Mo atom dissolved interstitially in amorphous Ta$_{3}$N$_{5}$, +2 charge state, Fermi level at the middle of the gap, averaged over supercells using the most stable site in each by r2SCAN+rVV10 on r2SCAN geometries (remark: not checked against measurements; a learned potential made the glass) → solution energy referenced to bulk Mo -1.68 eV, E$_{sol}$ (ref. free Mo atom) -7.67 eV
elementary step HCHO* → HCO* + H* on O-covered Mo(110) with 10.7 preadsorbed O atoms per nm², simulation cell of 1.12 nm² in the surface plane by harmonic transition-state theory on r2SCAN+rVV10//rev-vdW-DF2 (remark: the same calculation in rev-vdW-DF2 missed its lab check on clean surfaces' barriers; the layer has a lower arrangement that the search missed; any barrier to entering the layer is left out) → log10 of the reactive sticking coefficient at 300 °C, neglecting site blocking by the layer 0.0
beta-Si$_{3}$N$_{4}$, Si vacancy paired with interstitial H, spin-polarized, total moment 0 μB at charge state -1 and 1 μB at charge state -2, not the lowest-energy structure but a metastable one at charge state -2 by HSE06 + one-dimensional multiphonon theory (remark: a lower electronic state was found; one charge is never the lowest (negative U); one vibration describes it poorly; near or past the s-wave limit, so it only shows fast capture; such values missed their lab check badly, and real capture can be far faster) → σ$_{p}$(T = 300 K) for direct multiphonon capture of a hole at a defect of charge -2 1.6e-13 cm², σ$_{p}$(T = 150 K) for direct multiphonon capture of a hole at a defect of charge -2 3.2e-13 cm², σ$_{p}$(T = 450 K) for direct multiphonon capture of a hole at a defect of charge -2 1.1e-13 cm², direct multiphonon hole capture coefficient at 300 K for the defect in charge state -2 1.9e-06 cm³/s, E$_{a}$(σ$_{p}$) near 300 K, q = -2 before capture -0.03 eV
a single Ni adatom at a B step (with a triangular microfacet) of Hf(0001) by GGA-PBEsol → ΔE(terrace → step foot) -0.508 eV
amorphous In-Zn oxide (In:Zn = 5:1), O atom (of a hydroxyl; neighbours In at 2.26 Å (which has 5 O), In at 2.26 Å (6 O), In at 2.30 Å (5 O); H at 1.020 Å; 1.02 Å from the defect) at interstitial H (charge +1; as a hydroxyl; nearest metals In at 2.6 Å, In at 2.6 Å, In at 2.6 Å, In at 2.8 Å and Zn at 2.8 Å), 1 eV broadening, energy scale calibrated to ZnO's measured peak by r2SCAN with a full core hole (remark: such values missed their lab check; a learned potential made the glass; includes a lasting rearrangement of the glass) → onset energy of the oxygen K-edge NEXAFS spectrum at the 0.25 Mb level 532.80 eV, absorption-weighted mean photon energy ⟨E⟩ at the O K edge from 528 to 548 eV 539.23 eV, position of the 1st of 3 absorption peaks at the O K edge 534.2 eV, E$_{peak}$ (O K-edge XAS, 2nd of 3 peaks) 539.2 eV, oxygen K-edge NEXAFS peak position (3rd peak out of 3) 545.8 eV
aqueous ligand-exchange step [As(C$_{6}$H$_{4}$O$_{2}$)(OH)$_{4}$]⁻ + C$_{6}$H$_{6}$O$_{2}$ = [As(C$_{6}$H$_{4}$O$_{2}$)$_{2}$(OH)$_{2}$]⁻ + 2 H$_{2}$O, ligand, in any protonation state: catecholate by ωB97M-V/SMD//B3LYP-D4 with no outer waters (remark: not checked against measurements, and ωB97M-V/SMD's mean absolute error on binding constants is 9.3 log units) → base-10 logarithm of the equilibrium constant at 25 °C 6.2, standard reaction Gibbs energy at 25 °C -35.2 kJ mol⁻¹
amorphous oxide with a metal composition of In:Ga:Zn = 1:3:2, Ga atom (bonded to 4 O; 2.39 Å from the defect) at interstitial H (charge +1; as a hydroxyl; nearest metals Ga at 2.4 Å, In at 2.5 Å, In at 2.5 Å, Zn at 2.7 Å and Ga at 2.9 Å) by HSE06 on r2SCAN geometries (remark: such values missed their lab check; a learned potential made the glass) → ⁷¹Ga QCC (C_Q) 19.9 MHz
aluminum nitride (AlN), Li on the Al site paired with Y on the Al site, minimum-energy configuration at every charge state by HSE06 hybrid DFT (remark: not checked against measurements) → minimum eigenvalue of the elastic dipole tensor P(q = -1), electron chemical potential at the VBM (positive for a defect that expands the host) 2.9 eV, median eigenvalue of P$_{ij}$ for q = -1 and E$_{F}$ = E$_{v}$ (positive = lattice expansion) 27.9 eV, maximum principal elastic dipole, charge -1, E$_{F}$ − E$_{VBM}$ = 0 (positive for expansion) 29.3 eV
C (Fd-3m), Al on C's site next to Sn on C's site, charge 0, spin 1/2, about Cs symmetry by HSE06 hybrid DFT → N↑ − N↓ summed over all Al atoms 0.02 electrons, N↑ − N↓ summed over all C atoms 0.96 electrons, N↑ − N↓ summed over all Sn atoms 0.02 electrons
pseudomorphic Si$_{0.5}$Ge$_{0.5}$/Si(001), Ge atom (bonded to 3 Si at 2.40 to 2.55 Å; 2.1 Å from the defect's centre; 7.7 Å into the Si0.5Ge0.5 from the other interface) at a Si vacancy (charge 0; 7.7 Å into the Si0.5Ge0.5 from the interface) in a stack by r2SCAN ΔSCF on HSE06 geometries (remark: atoms' shifts narrowly missed their lab check; one small model of the interface) → change in the same atom's Ge 2p binding energy on introducing the defect -0.20 eV
4H-SiC (P6$_{3}$mc, no. 186), Al on the Si site paired with Al on the Si site, minimum-energy configuration at every charge state by HSE06 hybrid DFT (remark: not checked against measurements) → minimum eigenvalue of the elastic dipole tensor P(q = -1), electron chemical potential at the VBM (positive for a defect that expands the host) 2.1 eV, median eigenvalue of P$_{ij}$ for q = -1 and E$_{F}$ = E$_{v}$ (positive = lattice expansion) 13.2 eV, maximum principal elastic dipole, charge -1, E$_{F}$ − E$_{VBM}$ = 0 (positive for expansion) 16.7 eV
elementary step CH$_{3}$CCH$_{2}$* → CH$_{3}$CCH* + H* at the Si/Ti-terminated (0001) surface of Ti$_{5}$Si$_{3}$ by optB88-vdW//rev-vdW-DF2 (remark: not checked against measurements; the program warned about an electronic state) → reaction energy with each species adsorbed separately -1.92 eV
gaseous MoO2HCl, name: chlorohydridodioxomolybdenum by binary-encounter-Bethe (BEB) theory on G0W0 levels//ωB97X-D3(BJ) (remark: not checked against measurements) → Maxwellian EII rate coefficient at kT_e = 2 eV 1.1e-16 m³/s, Maxwellian EII rate coefficient at kT_e = 3 eV 1.3e-15 m³/s, Maxwellian EII rate coefficient at kT_e = 5 eV 1.1e-14 m³/s, Maxwellian EII rate coefficient at kT_e = 10 eV 6.5e-14 m³/s
zircon (ZrSiO$_{4}$), Al on the Si site paired with P on the Si site, charge 0, atom: Al with 4 O at 1.72 to 1.73 Å, part of the defect by r2SCAN meta-GGA → net Bader charge on Al in the ground state 2.46 e
a 4-atom Re cluster on bare RuAl(110), lowest flat-lying form by GGA-PBEsol → smallest Re-Re separation within the cluster 2.38 Å, nearest-neighbour distance to surface Ru 2.48 Å, cluster charge by Bader (QTAIM) partitioning -0.81 e, total Hirshfeld spin moment of the cluster 0.0 μ_B, E$_{adh}$, frozen free-cluster reference (positive = bound) 14.89 eV
monoclinic Ga$_{2}$O$_{3}$, Al on the Ga site paired with Be on the Ga site, charge +1, spin 1, on the Ga site with 4 O at a mean 1.84 Å and the Ga site with 6 O at a mean 2.00 Å, about C1 symmetry, nucleus: Be with 4 O at 1.59 to 1.80 Å, part of the defect, 1.8 Å from the atom with the most spin by DD-PBE0 on HSE06 geometries → isotropic ⁹Be HFCC a$_{iso}$ 3.05 MHz, axial component b of the beryllium-9 hyperfine tensor (A∥ = A$_{iso}$ + 2b) 0.64 MHz, ⁹Be quadrupole coupling constant -0.98 MHz, Voronoi spin population of the atom -0.014 electrons
Ir (Fm$\bar{3}$m, no. 225), foreign Ru atom on the (111) crystal face, ruthenium adatom in a threefold fcc hollow of the terrace, coverage of one atom per 8.1 Å of step, on unreconstructed vicinal (332) with terraces of width 12.5 Å and close-packed B steps exposing triangular microfacets by GGA-PBEsol (remark: not checked against measurements; on a coarse k-mesh) → E − E(adatom at its most stable terrace site) 0.16 eV
amorphous SiO2 with 2.1 OSiMe3 and 2.1 OH per nm², C atom (in C5H9N2, which has no bond to the surface; bonded to H and 2 N) of reacted 1,3-dimethylimidazol-2-ylidene (turned into C5H9N2 (with H from the slab, with no bond to the surface)), coverage 0.69 per nm² by HSE06 ΔSCF on r2SCAN+rVV10 geometries (remark: not checked against measurements; one small patch, and a learned potential made the glass; the surface is metastable, as it has a lower form; other products may be lower) → C 1s core-level binding-energy shift relative to C with 2 N neighbours in gaseous 1,3-dimethylimidazol-2-ylidene 2.21 eV
amorphous InGaO_x (In/Ga = 1/5), O atom (bonded to 3 Ga; 1.94 Å from the defect) at an O vacancy with one H 4.1 Å away (charge +1; as H on metal; the missing O was bonded to 3 Ga; the metals nearest to the vacant site are Ga at 2.2 Å, Ga at 2.6 Å, Ga at 2.9 Å, Ga at 3.1 Å and Ga at 3.1 Å) by LAK on r2SCAN geometries (remark: such values missed their lab check; a learned potential made the glass) → C_Q (e²qQ/h) of ¹⁷O 5.14 MHz
an interstitial O2 molecule in amorphous In-Zn oxide (In:Zn = 1:5), mean over sites beside voids by HISS (remark: a learned potential made the glass; not checked against measurements, and a related check on crystals missed) → effective two-electron correlation energy (U_eff) 0.85 eV
a free-standing (110) film of 6 cation layers cut from rutile (P42/mnm) TiO2, 2×1 cell, bare, doped with 2 In for Ti and 1 O vacancy per 38 Å² cell, dopants in the second cation layer by LDA on r2SCAN+rVV10 geometries (remark: the same calculation in r2SCAN+rVV10 missed its lab check) → In segregation energy relative to the film centre, negative when favourable -0.202 eV per In
B-Lu co-doped h-BN-like AlN (16.7% B, 16.7% Lu of cation sites), constrained to be planar, zero external stress, random alloy modelled by one Al$_{32}$B$_{8}$Lu$_{8}$N$_{48}$ SQS by r2SCAN+rVV10 → average effective coordination number of Al 3.8, mean bond length at Al sites 1.901 Å, average effective coordination number of B 2.7, mean bond length at B sites 1.470 Å, average effective coordination number of Lu 4.5, mean bond length at Lu sites 2.188 Å
Pca2₁ ZrO$_{2}$ with 6.25% La on cation sites, compensated by vacancies on 1.56% of O sites, ε = 0% (biaxial), (001) film, Zr$_{30}$La$_{2}$O$_{63}$ SQS supercell, uniform P reversal, spacer and polar layers trading places by r2SCAN+rVV10 → mean distance moved by the anions relative to the cations 0.423 Å, path-averaged Z* per anion -1.97 e
the reaction MoOCl4* → MoOCl3* + Cl* on Si-terminated tetragonal MoSi2(112) precovered with 7.3 H per nm², 1.24 nm² cell by harmonic transition-state theory on r2SCAN+rVV10//rev-vdW-DF2 (remark: the same calculation in rev-vdW-DF2 missed its lab check on clean surfaces' barriers; the layer rearranges into a higher form than its reference, and a lower one may exist; the saddle has no imaginary mode on a rigid slab; the surface itself rearranges; may be too fast, as any rise to the separated fragments isn't counted) → log10 k$_{f}$(200 °C) in s⁻¹ 11.2, log10 k$_{f}$(300 °C) in s⁻¹ 11.4, log10 k$_{f}$(400 °C) in s⁻¹ 11.6
Ge(110):H, reaction Ga(CH3)3(g) + H* → Ga(CH3)2* + CH4(g) (exchange with a surface group; the two bonds swap partners) at a surface Ge atom, 1.36 nm² slab cell by ωB97M-V//r2SCAN+rVV10 (remark: not checked against measurements) → adsorption energy prior to reaction, negative for binding -0.45 eV, reaction energy ΔE, separated reactants → separated products -1.02 eV, pre-desorption reaction energy, from separated reactants to adsorbed products -1.19 eV, desorption energy of the gaseous product 0.17 eV
reaction 21/2 ZrSi2(s) + ZrCp2Cl2(g) → 11 ZrSi(s) + 10 SiC(s) + 1/2 ZrCl4(g) + 5 H2(g) by optB88-vdW//rev-vdW-DF2 (remark: this method missed its lab check, putting depositions too far uphill) → reaction energy from total electronic energies -5.26 eV, Gibbs free energy of reaction at 200 °C and 1 bar partial pressure of each gas -8.13 eV, Gibbs free energy of reaction at 300 °C and 1 bar partial pressure of each gas -8.50 eV, Gibbs free energy of reaction at 400 °C and 1 bar partial pressure of each gas -8.87 eV
the reaction SiH2(CH3)2* → SiH(CH3)2* + H* on Co(0001) by rev-vdW-DF2 (remark: this method missed its lab check; it probably has a faster way to split; no saddle was found on the path; further bonds break past the saddle) → ΔE$_{max}$ of the proposed path vs. adsorbed reactant 0.00 eV, maximum energy along the proposed reaction path, relative to the gas-phase reactant -0.29 eV
AuAl2 (Fm-3m), free-standing 0.5 nm thick (100) film, 3 atomic layers, both faces Al-terminated, 300 K, current along [001] by RPBE on rescaled r2SCAN geometries (remark: not checked against measurements) → ballistic conductance per unit width 6.60 G₀/nm, ballistic conductance per unit cross-sectional area 1.01 ×10¹⁵ S/m², ballistic G/A as a fraction of the bulk value 1.39, σ/σ$_{bulk}$ (same constant τ) 1.19
Hf(NEtMe)4 adsorbed on GaN(0001), with OH on three in four of the top Ga atoms and H2O on the rest, molecular adsorbate, areal density 0.95 nm⁻² by r2SCAN+rVV10 (remark: not checked against measurements; the slab has an unscreened polarization field; the surface is metastable, as it has a lower form) → adsorption energy, negative when adsorption is favourable -0.98 eV
cubic Sc$_{2}$O$_{3}$, Pb on the Sc site, 8a site, CN = 6 (O), d$_{avg}$ = 2.12 Å by G₀W₀@r2SCAN + r2SCAN relaxation energies (remark: spin-orbit coupling matters here, and is left out; the host's gap may be too narrow; not converged with the cell's size; not checked against measurements) → ε(-1/+1) − E$_{v}$ 3.01 eV
Ge interstitial in a-SiBCN with 8% H, energetically preferred site of each cell, arithmetic mean over cells by HSE06 on r2SCAN geometries (remark: not checked against measurements; the glass is a bond-switching model; the guest binds to a flaw of the glass in some cells; charge or spin leaves the guest in some cells; this method may prefer other sites; a charge between them is left out, as it didn't stay on the guest; inside a band) → ε(+2/+4) − E$_{v}$ -0.29 eV
Ar at the fcc Cu Σ5 (310)[001] symmetric tilt GB, energetically preferred site, 0.81 nm² of boundary area per solute atom by r2SCAN meta-GGA → closest Ar-Cu separation at the solute atom 2.69 Å, Ar solute charge from Bader analysis -0.11 e, Voronoi volume of the Ar solute 16.2 Å^3